crystal; space group; theory; ΔE_f [eV per atom]
Cl₉Hg₂MgRb₃; P-3m1; r2SCAN+rVV10; -1.71